With HSE06, we obtain for interstitial H near the interface of Si2N2O on Si(001) (4.5 Å into the amorphous Si2N2O from interface 2, bonded to 1 N at charge +1, bonded to 2 Si at charge -1) (remark: one site in one model) a total spin magnetisation in charge state 0 of 1 μ_B, an atomic charge of H in the intrinsic atomic orbital basis, charge state 0 of -0.03 e and a largest local magnetic moment by Hirshfeld analysis, on H, charge state 0 of 0.42 μ_B.

With HSE06, we obtain for interstitial H near the interface of SiO2 on Si(111) (1.2 Å into the amorphous SiO2 from interface 2, bonded to 1 O at charge +1, bonded to 1 Si at charge -1) (remark: one site in one model) a total spin magnetisation in charge state -1 of 0.00 μ_B, a d_min of the H atom (bond to Si, q = -1) of 1.519 Å and an atomic charge of H in the intrinsic atomic orbital basis, charge state -1 of -0.18 e.

With HSE06, we obtain for missing O atom near the interface of amorphous Al₂O₃ with amorphous InGaZn₄O₇ (0.1 Å into the amorphous Al2O3 from interface 1, at a site bonded to 2 Al + 2 Zn) (remark: one site in one model) a total spin magnetisation in charge state 0 of 0.00 μ_B and a R_min(Zn-Zn) across the vacancy (charge 0) of 2.55 Å.

Calculations on a single oxygen vacancy with an added NH unit near the amorphous SiO₂/amorphous InGaZnO₄ heterointerface (6.4 Å into the amorphous InGaZnO4 from interface 1) with HSE06 (remark: one site in one model) yield a total spin magnetisation in charge state 0 of 0.00 μ_B.

With HSE06, we obtain for a single oxygen vacancy with an added NH unit near the amorphous Al₂O₃/amorphous InGaZnO₄ heterointerface (0.4 Å into the amorphous Al2O3 from interface 2) (remark: one site in one model) a total spin magnetisation in charge state 0 of 0.00 μ_B.

Calculations on a C vacancy near the interface of SiO2 on the polar faces of 4H-SiC (3.8 Å into the 4H-SiC from interface 1, the Si face, (0001), of 4H-SiC against SiO2, at a site bonded to 4 Si) with HSE06 (remark: one site in one model) yield a total spin magnetisation in charge state -1 of 1 μ_B, a R_min(Si-Si) across the vacancy (charge -1) of 2.63 Å and a largest local magnetic moment by Hirshfeld analysis, on Si, charge state -1 of 0.24 μ_B.

With HSE06, we obtain for H interstitial near the m-HfO₂(001)/a-SiO₂ interface (2.3 Å into the monoclinic HfO2 from interface 2, bonded to 1 O at charge +1, bonded to 2 Hf at charge -1) (remark: one site in one model) a total spin magnetisation in charge state 0 of 1 μ_B, a d_min of the H atom (bond to Hf, q = 0) of 2.14 Å, an atomic charge of H in the intrinsic atomic orbital basis, charge state 0 of 0.02 e and a largest local magnetic moment by Hirshfeld analysis, on H, charge state 0 of 0.37 μ_B.

With HSE06, we obtain for Ni adatom on freestanding monolayer 1T-HfS₂ (remark: such sites, shapes and spins missed their lab check) a N_↑ − N_↓ (q = -1) of 1 μ_B, a Ni–S bond length to the nearest neighbor (q = -1) of 2.17 Å, a z(Ni) − z(outer atomic plane), charge state q = -1 of 0.32 Å and a Ni Bader charge, charge state -1 of 0.12 e.

Calculations on free-standing monolayer h-BN with a six-atom hole (one ring) whose 6 rim atoms each carry one H (in a periodic sheet of 72 atoms) with r2SCAN+rVV10 yield a total magnetic moment of 0.00 μ_B, a radius of the widest straight channel through the sheet (to the nuclei) of 1.72 Å, an out-of-plane buckling of 0.01 Å and a largest displacement of an atom as the defect relaxes of 0.17 Å.

Calculations on V_In + H near the interface of a-HfO₂ on a-In₃GaZn₂O₈ (3.2 Å into the amorphous In3GaZn2O8 from interface 1) with HSE06 (remark: one site in one model) yield a total spin magnetisation in charge state -1 of 1 μ_B, a d_min of the H atom (bond to O, q = -1) of 0.968 Å, an atomic charge of H in the intrinsic atomic orbital basis, charge state -1 of 0.39 e and a largest local magnetic moment by Hirshfeld analysis, on O, charge state -1 of 0.54 μ_B.

Calculations on free-standing monolayer 1H-WSe2 with two Se vacancies, one in each face and as close as they can be (in a periodic sheet of 79 atoms) with r2SCAN+rVV10 yield a total magnetic moment of 0.00 μ_B, a radius of the widest straight channel through the sheet (to the nuclei) of 1.79 Å and a largest displacement of an atom as the defect relaxes of 0.29 Å.

With HSE06, we obtain for an O vacancy with added N near the interface of amorphous Al2O3 on bixbyite In2O3(001) (0.0 Å into the bixbyite In2O3 from interface 1) (remark: one site in one model) a total spin magnetisation in charge state +3 of 2 μ_B, a d_min of the N atom (bond to O, q = +3) of 1.22 Å, an atomic charge of N in the intrinsic atomic orbital basis, charge state +3 of -0.21 e and a largest local magnetic moment by Hirshfeld analysis, on O, charge state +3 of 0.82 μ_B.

Calculations on Ru_Mo in free-standing monolayer 2H-MoSe₂ with HSE06 (remark: such sites, shapes and spins missed their lab check) yield a N_↑ − N_↓ (q = +2) of 0.0 μ_B, a Ru–Se bond length to the nearest neighbor (q = +2) of 2.48 Å, a Ru Bader charge, charge state +2 of 0.24 e, a N_↑ − N_↓ (q = +1) of 1 μ_B, a Ru–Se bond length to the nearest neighbor (q = +1) of 2.44 Å and a Ru Bader charge, charge state +1 of 0.27 e.

Calculations on isolated zirconium adatom on an unsupported 2H-MoS₂ monolayer with HSE06 (remark: the same atoms are lower as another defect; the spin is unsure; such sites, shapes and spins missed their lab check) yield a N_↑ − N_↓ (q = 0) of 0.0 μ_B.

With HSE06, we obtain for an O vacancy decorated with H and F near the interface of amorphous HfO₂ on amorphous InGaZn₄O₇ (0.6 Å into the amorphous InGaZn4O7 from interface 1) (remark: one site in one model) a total spin magnetisation in charge state +2 of 0.00 μ_B.

With HSE06, we obtain for 4% biaxially tensile-strained free-standing ML 2H-WS₂ containing one C_S defect (remark: such sites, shapes and spins missed their lab check) a N_↑ − N_↓ (q = 0) of 0.0 μ_B, a C–W bond length to the nearest neighbor (q = 0) of 2.06 Å, a C Bader charge, charge state 0 of -1.01 e, a N_↑ − N_↓ (q = -1) of 1 μ_B, a C–W bond length to the nearest neighbor (q = -1) of 2.07 Å and a C Bader charge, charge state -1 of -1.10 e.

With HSE06, we obtain for C_Te in free-standing monolayer 2H-MoTe₂ (remark: such sites, shapes and spins missed their lab check) a N_↑ − N_↓ (q = -1) of 1 μ_B, a C–Mo bond length to the nearest neighbor (q = -1) of 2.01 Å, a C Bader charge, charge state -1 of -1.05 e, a N_↑ − N_↓ (q = -2) of 0.0 μ_B, a C–Mo bond length to the nearest neighbor (q = -2) of 1.97 Å and a C Bader charge, charge state -2 of -1.08 e.

Calculations on an adatom of O on free-standing monolayer BiOCl with HSE06 (remark: the same atoms are lower as another defect; such sites, shapes and spins missed their lab check) yield a N_↑ − N_↓ (q = +2) of 0.0 μ_B, a N_↑ − N_↓ (q = 0) of 0.0 μ_B, a N_↑ − N_↓ (q = -1) of 1 μ_B and a N_↑ − N_↓ (q = -2) of 0.0 μ_B.

Calculations on V_O + N near the interface of a-HfO₂ on a-In₂O₃ (1.0 Å into the amorphous HfO2 from interface 1) with HSE06 (remark: one site in one model) yield a total spin magnetisation in charge state +1 of 0.00 μ_B, a d_min of the N atom (bond to O, q = +1) of 1.573 Å and an atomic charge of N in the intrinsic atomic orbital basis, charge state +1 of -0.64 e.

Calculations on interstitial hydrogen near the interfaces of SiO₂ with the two polar faces of GaN (2.2 Å into the GaN from interface 2, the N face, (000-1), of GaN against SiO2, bonded to 1 N at charge +1, bonded to 3 Ga at charge -1) with HSE06 (remark: one site in one model) yield a total spin magnetisation in charge state -1 of 0.00 μ_B, a d_min of the H atom (bond to Ga, q = -1) of 1.744 Å and an atomic charge of H in the intrinsic atomic orbital basis, charge state -1 of -0.23 e.

Calculations on an O vacancy near the interface of amorphous Al2O3 on β-Ga2O3(-201) (0.8 Å into the β-Ga2O3 from interface 2, at a site bonded to 3 Ga) with HSE06 (remark: one site in one model) yield a total spin magnetisation in charge state +1 of 1 μ_B, a R_min(Ga-Ga) across the vacancy (charge +1) of 3.16 Å and a largest local magnetic moment by Hirshfeld analysis, on Ga, charge state +1 of 0.43 μ_B.